Computed values

crystal & system & functional & remark & initial-state O 1s core-level binding energy shift relative to the O average in the defect-free film [eV] & initial-state O 1s core-level shift (CLS) from the same atom's binding energy in the pristine structure [eV] \\
\hline
a-GaZnO (Ga:Zn = 5:1) & O atom (bonded to 3 Ga; 2.98 Å from the defect) at an O vacancy (charge +2; the missing O was bonded to 3 Ga; nearest metals Ga at 2.2 Å, Ga at 2.5 Å, Ga at 2.6 Å, Ga at 3.1 Å and Zn at 3.1 Å) & r2SCAN & not checked against measurements; a learned potential made the glass; without the cell's charged background, about 0.2 eV higher per unit of positive charge; with the core hole its sign may differ & 0.34 & 0.34 \\